With DFT (PBE), we obtain for VW₂MoC₄ in Pmm2, orthorhombic a density of electronic states g(E) within roughly 0.2 eV on either side of the Fermi level of 0.408 states/eV per atom.
Calculations on HfPdSi in F-43m, cubic with GW (G0W0@PBEsol) yield a calculated minimum direct band gap of 2.027 eV.
Calculations on LuRh3B in Pm-3m with DFT (PBEsol) yield a ρ(300 K) of 21.6 μΩ-cm.
Calculations on vacancy-ordered double perovskite Cs₂SnBr₆ with SCAN yield a calculated band gap Eg of 1.78 eV.
Experimentally, K3Sb (Fm-3m) has a band gap of 1.4 eV (cubic, p-type). Calculations on cubic K₃Sb with MS2 yield a calculated minimum direct band gap of 1.372 eV.
Calculations on AsAlNSb in R3m, rhombohedral (constrained to the InAlNSb lattice) with r2SCAN+SOC (remark: doubtful) yield a Fermi velocity averaged over the Fermi surface of 5.717 10⁵ m/s.
With DFT (PBEsol), we obtain for HfWRuC in P-6m2, hexagonal a compression modulus of 265 GPa.
With r2SCAN meta-GGA, we obtain for Nb₃MoN₄ in P-6m2, hexagonal a volume of 10.5 Å3/atom.